First-principles data

| Compound | Method | Remark | Result |
|---|---|---|---|
| film of ScSb(100) on SiC2N4(100) | r²SCAN+rVV10 | - | shortest interfacial contact distance 2.00 Å; interface dipole (ID) -1.28 eV |
| film of Th(110) on V6C5(0001) | r²SCAN+rVV10 | - | work of interfacial separation 3.43 J/m2; shortest interfacial contact distance 2.52 Å; contact potential across the interface -2.34 eV |
| CoTi on amorphous ZrO2 | DFT (r2SCAN) | a learned potential made the glass; this method failed a lab check: effective work function on HfO₂ | WF_eff 3.864 eV |
| YP(100)/Ba4Ta2O9(10-10) | r²SCAN+rVV10 with HSE06 band edges | this method failed a lab check: a barrier's change between two metals on one substrate | n-type Schottky barrier height 3.08 eV; p-type Schottky barrier height 2.52 eV |